First-principles data

When the (110) TaNb₉ surface (P4/mmm, tetragonal) (9.2 Å thick film) is calculated with r²SCAN, the work function is 4.64 eV.
We ran HSE on the (100) Ta₈W surface (I4/mmm, tetragonal) (4.9 Å thick film) and found that its work function is 3.72 eV.
When the (010) surface of SrPd2Sb (Pnma) (10.6 Å film) is calculated with r²SCAN+SOC, the work function is 3.61 eV.
We ran N12 on a (001) surface slab of ScVSb (roughly 13 angstroms thick, using the ordered phase's crystallographic axes) and found that its work function is 3.43 eV.
When the (001) Zr₈Au surface (I4/mmm, tetragonal) (6.3 Å thick film) is calculated with HSE, the work function is 3.72 eV.
When the (10-10) surface of HfMoAs (P-62m) (18.3 Å film) is calculated with WC, the work function is 3.73 eV.
We ran HSE on the (100) Fe₈Sn surface (I4/mmm, tetragonal) (11.3 Å thick film) (remark: doubtful) and found that its work function is 3.69 eV.
When the (110) TiTe₄ surface (P4/mcc, tetragonal) (13.7 Å thick film) is calculated with GGA-PBEsol, the work function is 4.34 eV.